RPBE predicts that monticellite (CaMgSiO4) in Pnma has a single-crystal elastic constant C33 of 194 GPa, a single-crystal elastic constant C44 of 51.3 GPa and a single-crystal elastic constant C66 of 45.7 GPa.
SCAN gives C15 TaV2 in Fd-3m a single-crystal elastic constant C33 of 256 GPa, a single-crystal elastic constant C44 of 25.7 GPa and a single-crystal elastic constant C66 of 25.7 GPa.